DFT results

Na5Hf2F13 (space group C2/m, no. 12) / the RPA on formation and cohesion (on r2SCAN's orbitals) / atomisation energy per atom within the random phase approximation (RPA): 4.90 eV per atom / energy of formation from the elements within the RPA: -3.54 eV per atom
Hf2Mn3Ge (space group P63/mmc) / r2SCAN / bulk modulus B_0: 98 GPa